DFT results

RbCaH2F (P4/mmm)
functional: r2SCAN+D4
hole mass (harmonic mean over directions): 0.900 m_e

In2Ge2O7 (P21/c)
functional: AM05
calculated band gap: 1.89 eV
experiment: In2Ge2O7 (C2/m): band gap = 4.43 eV

AgCaScF6 (P3, #143)
functional: r2SCAN meta-GGA
formation energy: -3.54 eV per atom

GaIn2BP4 (Pm)
functional: HSE06 hybrid DFT
formation energy: -0.22 eV per atom

FePt2Cu (P4/mmm)
functional: PET-OMat-S (machine-learned potential)
volume: 13.9 Å³ per atom

Os4Si3Ge (R3), on the lattice of V4Si3Ge
functional: r2SCAN meta-GGA
mean distance to the nearest neighbour: 2.380 Å
mean distance from the Os site to its 13 nearest neighbours: 2.716 Å

LiBaIrH6 (F-43m)
functional: r2SCAN meta-GGA
density: 5.008 g/cm³
mean distance to the nearest neighbour: 1.907 Å
lattice constant a: 7.687 Å
mean distance from the Li site to its 12 nearest neighbours: 2.729 Å

NiAu2Sn2 (P-6m2, #187)
functional: PET-OMat-S (machine-learned potential)
bulk modulus: 91 GPa

CuI (C2/m)
functional: PBEsol+D3(BJ)-ATM
calculated smallest direct gap: 1.701 eV
experiment: CuI (zincblende, F-43m): band gap = 3.12 eV (4 K, exciton absorption series)

Sr2BiCl (R-3m, #166)
functional: DFT (PBEsol)
bulk modulus: 23 GPa

Bi2InTe4Cl (C2/m, #12)
functional: r2SCAN meta-GGA
volume: 34.1 Å³ per atom

Ga2GeSe (I-42d, #122), pressurized to 8 GPa
functional: HSE06 hybrid DFT
calculated smallest direct gap: 1.825 eV

RhCuTe4 (P2/m, #10), pressurized to 2 GPa
functional: r2SCAN meta-GGA
density of states within about 0.2 eV of the Fermi level: 0.350 states/eV per atom

ordered Sc0.75Ga0.25N (Pmmm, #47)
functional: r2SCAN meta-GGA
shear modulus (Hill average): 145.3 GPa
Young's modulus (Hill average): 355.6 GPa
Poisson's ratio (Hill average): 0.224
longitudinal speed of sound in a polycrystal: 9.116 km/s
transverse speed of sound in a polycrystal: 5.439 km/s

Li4TiSnN4 (C2/m)
functional: r2SCAN meta-GGA
density: 4.427 g/cm³
mean distance to the nearest neighbour: 2.023 Å
lattice constant a: 12.06 Å
lattice constant b: 3.146 Å
lattice constant c: 5.527 Å
β of the conventional cell: 116.4 °

Nb3FeRh2 (P4/mmm, #123)
functional: HSE03
density of states within about 0.2 eV of the Fermi level: 0.634 states/eV per atom
spin polarisation near the Fermi level: 15.96 %
largest spin moment on one atom: 2.940 μB

La2SSeH2 (P-3m1)
functional: MACE-MPA-0+D3(BJ) (machine-learned potential)
remark: without LO-TO splitting
highest zone-center phonon: 988 cm⁻¹

cuprous aluminate (I-42d, #122)
functional: DFT-LDA
density of states within about 0.2 eV of the Fermi level: 0.509 states/eV per atom

MgHfFe4 (F-43m, #216)
functional: HISS
remark: doubtful
lowest optical phonon at the zone centre (negative if imaginary): -301.8 cm⁻¹

ordered Mo0.5W1.5O3 (R3, #146)
functional: vdW-DF2
remark: doubtful: it includes the strain energy of another functional's geometry
energy of mixing from Mo2O3 and W2O3 in the R-3c structure: -8.229 meV/atom

YLiSTe (R-3m, #166)
functional: HSE06 hybrid DFT
calculated band gap: 2.83 eV

Mg2Sc3AlO8 (R-3m, #166)
functional: DFT (PBEsol)
lowest optical phonon at the zone centre (negative if imaginary): 132.3 cm⁻¹
mean electronic relative permittivity: 3.846
long-wavelength refractive index (mean over directions): 1.961
birefringence (extraordinary less ordinary index): -0.062

Zn4Hg2Se2TeS3 (C2, #5)
functional: r2SCAN meta-GGA
transverse speed of sound in a polycrystal: 1.964 km/s
elastic Debye temperature: 227.2 K

TaRh2 (Cmmm), +1.6% biaxial strain in the (001) plane
functional: optB88-vdW
calculated band gap: 0.00 eV